HSE06 predicts that Br6Cs2KMo (Fm-3m, No. 225) (in the unit cell of Cs2KMoCl6) has a calculated band gap of 3.2 eV. r2SCAN+D3(BJ)-ATM+SOC predicts that Au2Rb2SeTe (Amm2, No. 38) has a volume of 35 Å³/atom. PBEsol gives CaKRbSe4Zn2 (Cm, No. 8) an elastic Debye temperature of 218.1 K. HSE06 predicts that Al2BaO9Sr2Zr (P-3m1, No. 164) (+1% biaxial strain parallel to (0001), zero out-of-plane strain) has a calculated band gap of 0.0 eV. LDA gives Hf2SSe5Zr (P3m1, No. 156) (at p = 1 GPa) a calculated smallest direct gap of 0.870 eV. PBEsol predicts that Mo2Zr3 (R-3m, No. 166) has a volume of 19 Å³/atom. revPBE0+SOC predicts that CdCsNaS4Sn (I-4, No. 82) has a calculated smallest direct gap of 3.712 eV. PBEsol gives Al4SeS5 (P1) a formation energy of -1.0 eV/atom. SevenNet-l3i5 (machine-learned potential) predicts that BiInS2 (C2/m, No. 12) has a formation energy of -0.4 eV/atom. PBEsol gives ε-Au3In (-1% strain applied along the [001] axis) a density of states within about 0.2 eV of the Fermi level of 0.313 states/eV per atom and a uniaxial stress, positive in tension of -0.838 GPa. PBEsol predicts that K2RbSc3Se6 (Cm, No. 8) (remark: doubtful) has a hole mass (harmonic mean over directions) of 0.435 m_e. r2SCAN predicts that Au3GaLa2 (Pmm2, No. 25) has a density of 10.83 g/cm³, a mean distance to the nearest neighbour of 2.845 Å, a lattice constant a of 3.807 Å, a lattice constant b of 4.621 Å, a lattice constant c of 8.176 Å and a mean distance from the La site to its 12 nearest neighbours of 3.303 Å.